Computed values

- alpha-germanium telluride [R3m, no. 160], -3% isotropic strain within the (0001) plane: DFT (PBEsol) wavenumber of the lowest-lying optical phonon at the Brillouin zone centre (negative if imaginary) 106.8 cm⁻¹